Formula & Symmetry & System & Functional & Remark & Result \\
\hline
the reaction Ir(EtCp)(cod)(g) + AlI3(g) + 9/2 H2(g) → IrAl(s) + 15/2 C2H4(g) + 3/2 I2(g) & - & cod: 1,5-cyclooctadiene & rev-vdW-DF2 & this method missed its lab check, putting depositions too far uphill & electronic contribution to the reaction energy 3.15 eV; reaction free energy at 200 °C with each gas at 1 bar 0.62 eV; reaction free energy at 300 °C with each gas at 1 bar 0.03 eV; reaction free energy at 400 °C with each gas at 1 bar -0.54 eV \\
aqueous-phase scission of the tin–oxygen bond in Sn(OH)3-OSn(OH)3 (a molecular model for SnO2) by the HF2⁻ ion & - & 3 further explicit waters, etchant at 1 mol/L, a path on which the metal first binds the new group & LC-ωPBE-D3(BJ)/SMD//B3LYP-D4 & this method missed its lab check; the metal has fewer neighbors than in many solids, so may react far more easily than its film; the metal may hold too few waters; ωB97M-V's barriers on metals are below measured ones; forms with a further bridge, which can be much lower, were left out & Gibbs free energy barrier at 25 °C (largest rise from the reactants or any preceding minimum) 44.6 kJ mol⁻¹; base-10 logarithm of the per-bond Eyring rate in s⁻¹ at 25 °C and an etchant concentration of 1 mol L⁻¹ 5.0 \\
bare Ru(0001) & - & Ta atom (in C8H24N4Ta; bonded to 4 N, and to Ru of the surface) of reacted Ta(NMe2)5 (split into C8H24N4Ta (on Ru) and C2H6N (on Ru)), coverage 0.99 per nm² & r2SCAN on r2SCAN+rVV10 geometries & other products may be lower & Bader effective charge of tantalum in the ground state 2.12 e; atoms-in-molecules (AIM) charge on Ta with the core vacancy present and its charge counted 1.64 e; adsorbate Bader electron gain in the core-hole state (overstates charge transfer) 1.18 \\
one added water molecule (whole or as two hydroxyls) in amorphous InGaZnO4 & - & at a site beside a void where it rests at charge 0 as two hydroxyls, with O bonded to Zn at 2.03 Å, Zn at 2.20 Å, In at 2.29 Å, and O bonded to In at 2.18 Å, In at 2.19 Å, Fermi level at the conduction band minimum, against water vapour & HSE06 (relaxed in HSE06) & a learned potential made the glass; not checked against measurements, and a related check on crystals missed; without dispersion; one site in one model & formation energy at charge 0 -1.17 eV \\
amorphous oxide of Ga and Zn in the atomic ratio 1:1 & - & Zn atom (neighbours O at 1.94, 1.97, 2.01 and 2.07 Å; nearest metal Ga at 2.94 Å; 2.45 Å from the defect) at interstitial H (charge 0; as H on metal; nearest metals Zn at 1.7 Å, Zn at 2.4 Å, Ga at 2.6 Å, Zn at 2.9 Å and Ga at 3.0 Å) & LAK on r2SCAN geometries & a learned potential made the glass; this form is never the stable one in HSE06 & site-projected s spin magnetisation (PAW sphere) -0.002 electrons; p-electron spin moment of the atom within its PAW sphere -0.001 electrons; d-orbital spin population in the atom's PAW sphere 0.009 electrons \\
interstitial C at the metastable form of the coincidence interface of Si-terminated NiSi2(111) with N-terminated TiN(111) & - & one solute atom per 0.88 nm², matched at 7:12 surface cells, rotated by 10.9°, TiN strained by -2.8% and -2.8% & DFT-PBEsol & not checked against measurements; an idealized interface, with no sites tried inside the TiN; the clean interface may be only metastable & most negative segregation energy from an interstitial site in bulk NiSi2 (negative if segregation is favoured) -2.46 eV \\
free-standing (110) slab of nonpolar orthorhombic (Pbcn) Hf0.5Zr0.5O2 with 3 cation layers & - & indexed on a 5.0 × 5.7 × 5.2 Å cell, Hf and Zr in alternate planes, bare & HSE06 on r2SCAN+rVV10 geometries & not checked against measurements; the k-mesh can miss a band edge & ionisation energy I (mean of top and bottom faces) 7.41 eV; EA (average of both surfaces) 1.72 eV; computed E_gap (counting any surface states) 5.69 eV \\
oxygen vacancy in 3:2:1 amorphous In-Ga-Zn oxide (In:Ga:Zn cation ratio) & - & 174-atom sample no. 6, Fermi level at the conduction band minimum, against ½O2 & hybrid DFT (HSE06) & a learned potential made the glass; not checked against measurements & E_form,min + E_mig (long-range), charge +2 3.35 eV \\
α-cristobalite SiO2(101) with 4.9 single silanols per nm² & - & reaction O-Hf(NEtMe)3* + glycol → O-Hf(NEtMe)2(OCH2CH2OH)* + HNEtMe (co-reactant's ligand exchange; following O-H* + Hf(NEtMe)4 → O-Hf(NEtMe)3* + HNEtMe; the grafted Hf is bonded to one O and one OH of the surface), 1.63 nm² cell & r2SCAN+rVV10 & - & ΔZPE‡ (transition state minus adsorbed state) -0.08 eV; ZPE correction to the transition state energy, referenced to the separated reactants -0.05 eV; zero-point energy correction to the adsorption energy before reaction 0.03 eV; ZPE(separated products) − ZPE(separated reactants) 0.00 eV \\
4H-carborundum & P63mc & B_C-Va_Si associate, 4H polytype, charge -3, on the Si site with 4 C at 1.88 to 1.89 Å and the C site with 4 Si at 1.88 to 1.90 Å, atom: Si with 3 C at 1.87 to 1.91 Å and 1 B at 1.95 Å, 1.9 Å from the defect & HSE06 ΔSCF on r2SCAN geometries & such values missed their lab check; the frozen core may make Si's shifts 10 to 20% too large & Si 2p core-level shift relative to the same site in the perfect crystal -1.65 eV; Si 2p binding energy minus its site-averaged value in the defect-free lattice -1.63 eV \\
monoclinic HfO2 & P21/c & W on Hf's site, net spin 0 μB at charge +2 and 1 μB at charge +1 & hybrid DFT (HSE06) & the host also self-traps holes; such energies were too low in their lab check & vertical emission energy for radiative capture of a hole by the defect in charge state +1 1.90 eV; vertical photoionization energy for hole emission from charge state +2 3.74 eV \\
gaseous Ga(OEt)⁺ & - & doublet, cation of: ethoxogallium & ωB97X-D3(BJ) & - & ZPE 1.788 eV \\
elemental silicon-I & - & W_i, neutral & DFT-PBEsol & from a small supercell, whose images affect the defect strongly & diagonal element of the isotropic on-site force-constant matrix of W 16.4 eV/Å² \\
Ru_Si in CoSi(100) (Co/Si-terminated, site depth 3.0 Å) & - & - & rev-vdW-DF2 & this method missed its lab check on pure metals & energy change on moving the impurity to this site from an equivalent site 4.4 Å below the surface -0.08 eV \\
N-for-O substitution in amorphous In-Ga oxide with 1 In to every 5 Ga & - & at an O site originally bonded to Ga at 1.80 Å, Ga at 1.85 Å, Ga at 1.95 Å & HSE06 (relaxed in HSE06) & a learned potential made the glass; not checked against measurements, and a related check on crystals missed; the RPA puts such levels lower in energy; one site in one model & (+/-) CTL below the CBM 1.42 eV \\
a-InGaZnO (In:Ga:Zn = 1:2:1) & - & In atom (neighbours O at 2.03, 2.12, 2.19 and 2.20 Å; nearest metal Ga at 3.16 Å; 3.3 Å from the defect) with the most spin in its sphere at an O vacancy holding one H (charge 0; as H on metal; the missing O was bonded to 1 In and 2 Ga; nearest metals Ga at 1.9 Å, In at 2.1 Å, Ga at 2.6 Å, Zn at 2.7 Å and In at 3.3 Å) & LAK on r2SCAN geometries & not checked against measurements; a learned potential made the glass; the isotropic part lacks core polarization; this form is never the stable one in HSE06 & ¹¹⁵In hyperfine tensor average (A_xx + A_yy + A_zz)/3 2115 MHz; smallest-magnitude principal value of the ¹¹⁵In hyperfine tensor 2023 MHz; ¹¹⁵In hyperfine coupling tensor principal component (intermediate in magnitude) 2024 MHz; principal ¹¹⁵In hyperfine coupling constant of greatest magnitude 2296 MHz \\
wurtzite BeO & P63mc & interstitial Mg, with the pure elements as reservoirs & rev-vdW-DF2 with HSE06 band edges & a lower state may be missing; not checked against measurements & defect formation enthalpy with the Fermi energy at midgap 6.29 eV; stable charge state q at midgap E_F 2 e \\
gaseous FeO2⁻ & - & sextet, anion of: iron dioxide & PBE0-D3(BJ)//ωB97X-D3(BJ) & a ground state's spin is unsure & E_el(quartet) − E_el(sextet) 0.09 eV; E_el(doublet) − E_el(sextet) 0.54 eV \\
zincblende gallium monoarsenide & - & B_As, charge -2 & DFT-PBEsol & - & d_B–Ga (4 nearest Ga) 2.09 Å; longitudinal force constant Φ_L(B–Ga) for the 4 Ga atoms nearest to B 7.6 eV/Å² \\
NH2/NH-terminated amorphous Si3N4 (4.3 NH2/nm², 4.3 NH/nm²) & - & Mo(CO)6 adsorbed, 1.16 nm² cell, gas at 10 Pa & transition-state theory on ωB97M-V//r2SCAN+rVV10 & not checked against measurements; one patch of a glass that a learned potential made; the slab has a lower form & log10 of the equilibrium fractional coverage by the intact molecule at 250 °C, ignoring reactions -7.9 \\
surface reaction hfac(ads) → CF3C(O)CC(CF3)O(ads) + H(ads) on Cu(111) & - & hfac: hexafluoroacetylacetonate & harmonic transition-state theory on r2SCAN+rVV10//rev-vdW-DF2 & the same calculation in rev-vdW-DF2 missed its lab check on barriers & log10(k_f/s⁻¹) at 200 °C 1.8; log10(k_f/s⁻¹) at 300 °C 3.6; log10(k_f/s⁻¹) at 400 °C 4.9; log10 of the site-normalized backward rate constant in s⁻¹ at unit coverages, 300 °C 5.3 \\
α-aluminium oxide & R-3c & As_Al, charge +2, no free-carrier scattering, 1e20 defects/cm³, averaged over directions & HSE06 (partly with r2SCAN force constants) + T-matrix and Boltzmann transport & the same calculation in r2SCAN missed its lab check on dopants that give free carriers & lattice thermal conductivity κ_L at 300 K in the mass-only approximation for defect scattering 32.1 W/mK \\
a-InGaZnO (In:Ga:Zn = 2:1:1) & - & O atom (bonded to 2 In and 1 Ga at 1.97 to 2.07 Å), defect-free, quenched sample 1 & LAK on r2SCAN geometries & such values missed their lab check; a learned potential made the glass & C_Q (e²qQ/h) of ¹⁷O 3.73 MHz \\
gas-phase reaction BHCl2 → BCl + HCl & - & - & PBE0-D3(BJ) & not checked against measurements & ΔH_298K of reaction 366.0 kJ mol⁻¹; entropy of reaction at 298 K and 1 bar 132 J/(mol K) \\
a-InGaZnO (In:Ga:Zn = 3:1:2) & - & In atom (bonded to 5 O; 2.65 Å from the defect) at an O vacancy (charge +2; the missing O was bonded to 3 In and 1 Zn; nearest metals Zn at 1.9 Å, In at 1.9 Å, In at 2.6 Å, In at 2.9 Å and In at 3.0 Å) & DFT (r2SCAN) & such values missed their lab check, which had only other elements; a learned potential made the glass & ¹¹⁵In quadrupolar coupling constant C_Q 373 MHz; EFG tensor asymmetry 0.64 \\
alpha-PbO2-type polymorph of TiO2 with 4 indium and 4 antimony co-substituted for titanium in every 8 formula units & - & lowest arrangement found, stress-free, space group P2/c & r2SCAN+rVV10 & not checked against measurements; the α-PbO2-type cell's phonons weren't tested & average In bond length 2.155 Å; effective CN of In atoms 6; average Sb bond length 1.991 Å; effective CN of Sb atoms 5.9 \\
layered hexagonal (held flat) AlN with Mg on 16.7% of the cation sites and Ta on 8.33% of the cation sites & - & clamped to the wurtzite phase's (0001) plane at 0% biaxial strain, one quasi-random Al36Mg8Ta4N48 cell & r2SCAN+rVV10 & the same calculation in HSE06 missed its lab check & computed E_gap (counting any defect levels) 0.77 eV \\
P at the Rh(111)/TaN(0001) coincidence interface with Ta-terminated WC-type TaN & - & one solute atom per 1.00 nm², matched at 16:13 surface cells, rotated by 13.9°, TaN strained by 1.5% and 1.5% & DFT-PBEsol & the same calculation in r2SCAN missed its lab check; an idealized interface, with no sites tried inside the TaN; the conductor would break within itself first & change in Griffith work of interfacial separation per solute atom (Rice-Wang, negative if embrittling), solute on the rhodium fracture surface -1.04 eV \\
gaseous Si(SiMe3)F3 & - & name: trifluoro(trimethylsilyl)silane & ωB97M-V without VV10//ωB97X-D3(BJ) & not checked against measurements & orientationally averaged static electronic polarizability 13.1 Å3 \\
gas-phase reaction Al(CH3CH(CH3)O)(CH3)2 + Si(NH2)4 → Al(CH3)2(NH2) + Si(NH2)3(OCH(CH3)2) & - & second reactant: a molecular model of an amino group; surface modeled: silicon nitride & PBE0-D3(BJ)//ωB97X-D3(BJ) & not checked against measurements & ΔH_TS (298 K, singlet, step 1 of 2, vs. separated reactants) -61.7 kJ mol⁻¹ \\
aqueous cleavage of the Hf-O bond of Hf(OH)3-OZr(OH)3 (a cluster model of doped or mixed HfO2) by acid hydrolysis with H3O⁺ & - & 3 further explicit waters, etchant at 1 mol/L, hydrolysis & ωB97M-V/SMD//B3LYP-D4 & this method missed its lab check; includes the metal's uptake of water; the metal may hold too few waters; forms with a further bridge, which can be much lower, were left out & Gibbs free energy of association of the separated reactants into the reactant complex at 25 °C -97.3 kJ mol⁻¹; transition-state Gibbs energy with respect to the separated reactants (Hf–O scission, 25 °C) -37.3 kJ mol⁻¹; Gibbs free energy of the product complex relative to the separated reactants at 25 °C -82.1 kJ mol⁻¹ \\
LaOs2Si2 & I4/mmm & r2SCAN structure & LAK & - & v_F (Fermi-surface average) 5.88 ×10⁵ m/s \\